Computed values

compound	system	method	remark	ionisation energy (from the bulk band edge, mean of both faces) [eV]
unsupported (110) nanosheet comprising 8 cationic layers of m-HfO$_2$ (P21/c)	bare slab subjected to a biaxial strain of +3%	one-shot HSE06 on r2SCAN+rVV10 orbitals and geometries	this method missed its lab check; the k-mesh can miss a band edge	6.87
isolated slab with 5 metal-atom layers built from bulk non-polar Pbcn Hf$_{0.5}$Zr$_{0.5}$O$_2$ in the (100) orientation	hkl relative to a 4.9 Å × 5.7 Å × 5.2 Å cell, alternating Hf and Zr cation planes, unpassivated	one-shot HSE06 on r2SCAN+rVV10 orbitals and geometries	this method missed its lab check; the k-mesh can miss a band edge	8.68
Pca2_1 ZrO$_2$ (010) slab in vacuum (6 cation layers)	polar along c, each face carrying 1 H$_2$O per 27 Å² surface cell	HSE06 on r2SCAN+rVV10 geometries	this method missed its lab check; sensitive to the arrangement of H; the k-mesh can miss a band edge	7.71